Simulation summary

r²SCAN gives Sc2MnCuAl4 (Amm2) a calculated band gap of 0.00 eV.